## Al6Ag2NiMo in Amm2
PBEsol+DMFT results
largest lasting moment of a d shell in the paramagnet: 0.099 μB
largest instantaneous moment of a d shell: 1.646 μB
mass enhancement of the quasiparticles: 1.073

## PtRu3 in Imm2
PBEsol+DMFT results
largest lasting moment of a d shell in the paramagnet: 0.152 μB
largest instantaneous moment of a d shell: 1.602 μB
mass enhancement of the quasiparticles: 1.179